Computed values

elementary step Si<sub>2</sub>H<sub>6</sub>(ad) → SiH<sub>3</sub>SiH<sub>2</sub>(ad) + H(ad) on acac-modified Ru(0001) (ligand density 2.5 nm⁻²), 1.59 nm² cell, acac: acetylacetonate | optB88-vdW//rev-vdW-DF2 (remark: the same calculation in rev-vdW-DF2 missed its lab check on clean surfaces' barriers; an adsorbate has partly split; an adsorbed state may be short-lived; it may split as it lands) | E<sub>a</sub> from the adsorbed reactant 0.02 eV